At the TPSSh level, MgCdSSe (P3m1) (at 4 GPa) shows a cell volume per atom of 24 Å^3/atom.
At the sX-LDA level, GaAlPN (Pmm2) shows a calculated E_gap of 0.0 eV.
At the v2-sregTM level, TiSi4C5 (I-4) shows an electron effective mass m* of 0.89 mₑ.
At the GGA-PBEsol level, Sr2RuBO6 (Fm-3m) (remark: not the ground state; doubtful) shows a formation energy per atom of -1.9 eV atom⁻¹.